DFT results

RPBE//r2SCAN+rVV10 run on trimethylsilylated α-cristobalite SiO2(101) with 2.4 OSiMe3 and 2.4 OH per nm², etch step (*O)Si(CH3)3 + HF(g) + NH3(g) → (*O)SiF(CH3)2 + CH4(g) + NH3(g) (HF replacing CH3, with NH3 as the proton's relay), surface unit cell of 1.63 nm² (remark: r2SCAN+rVV10 missed its lab check on barriers; a higher saddle may lie on the way) finished: activation energy from the adsorbed state = 2.22 eV, E_TS relative to the separated reactants = 1.71 eV, barrier for the reverse step, starting from the adsorbed products = 3.51 eV
r2SCAN+rVV10 run on H-covered Si(111), reaction Si3H8(g) + H* → SiH3* + Si2H6(g) (exchange with a surface group; the molecule's Si atom gives one of its own H atoms to the leaving group, and takes the surface's) at a surface Si atom, 1.15 nm² cell (remark: not checked against measurements; a higher saddle may lie on the way) finished: activation energy from the adsorbed state = 1.82 eV, TS energy vs. separated reactants = 1.55 eV, ΔE‡_rev (adsorbed products) = 2.03 eV, overall activation energy, largest rise from any state to a later one, with desorption included = 1.82 eV